Calculated properties

- tetragonal NiIrSrP2 (space group I-4m2): DFT-PBEsol density of states within about 0.2 eV of the Fermi energy 0.775 states/eV per atom, elastic constant C11 171.0 GPa, elastic constant C12 49.28 GPa, elastic constant C13 68.75 GPa, elastic constant C33 96.55 GPa, elastic constant C44 26.08 GPa
- orthorhombic Cu4Mg4SrBa (space group Cmmm): DFT-HSE06 polycrystalline longitudinal sound velocity 3.752 km/s, vt (polycrystal) 1.915 km/s, θD from the mean sound velocity 222.4 K
- TiTaMnIr (space group F-43m): RPA@PBEsol (remark: doubtful: it includes the strain energy of another functional's geometry) formation energy from the elements -0.5 eV/atom
- tetragonal BiSc2SbSe2 (space group P4mm): DFT-r2SCAN atomic volume 25 Å³/atom
- RbK2H2F (space group I4/mmm), +1.5% biaxial strain in the (001) plane: DFT (LDA) E_strain 1.688 meV atom⁻¹, mean in-plane stress σ∥ (positive = tensile) 0.870 GPa
- cubic CdHe2TiF6 (space group Fm-3m): DFT-r2SCAN wavenumber of the lowest-lying optical phonon at the Brillouin zone centre (negative if imaginary) 39.68 1/cm, average high-frequency dielectric constant 2.285, polarization-averaged long-wavelength refractive index 1.512, optical birefringence (extraordinary minus ordinary) 0.000
- In2AlPSb2 (space group I-4m2), on the lattice of In2GaPSb2: DFT-PBEsol calculated electronic band gap 0.2 eV
- rhombohedral FeCr3Mo2 (space group R-3m), uniaxial strain ∥ [11-20]: -3%: DFT-PBEsol calculated electronic band gap 0.0 eV
- CdI2-type platinum dioxide: HSE06+D3 wavenumber of the lowest-lying optical phonon at the Brillouin zone centre (negative if imaginary) 543.9 1/cm
- trigonal GaIn5Sb6 (space group P3m1): DFT-PBEsol wavenumber of the lowest-lying optical phonon at the Brillouin zone centre (negative if imaginary) 22.07 1/cm, average lattice thermal conductivity at room temperature 7.954 W/(m·K), phonon thermal conductivity perpendicular to the c-axis at room temperature 8.306 W/(m·K), orientation-averaged phonon thermal conductivity at room temperature for isotopically pure material 7.995 W/(m·K)
- rhombohedral SnLa2N (space group R-3m), using the Y2SnN cell parameters: WC density of states within about 0.2 eV of the Fermi energy 0.615 states/eV per atom, Fermi-surface average of vF 3.938 10⁵ m/s
- orthorhombic Hg2Cd2SSeTe2 (space group Amm2): DFT (LDA) highest phonon frequency at q = 0 for the cell used in the calculation 240.4 1/cm, alloy formation enthalpy from the Amm2 parent compounds Hg4SSeTe2 and Cd4SSeTe2 3.759 meV atom⁻¹
- orthorhombic AlSbO4 (aluminum antimonate) (space group Cmcm): DFT-HSE06 atomic volume 12 Å³/atom
- trigonal FeInSrF6 (space group P3m1): DFT-HSE06 calculated electronic band gap 2.2 eV
- tetragonal CuW2Ta2 (space group I4/mmm): DFT-r2SCAN ρ0 × λ (∥ c) 16.64 10⁻¹⁶ Ω m²
- orthorhombic Al4PAs2Sb (space group Pmm2): GFN1-xTB (tight binding) atomic volume 22 Å³/atom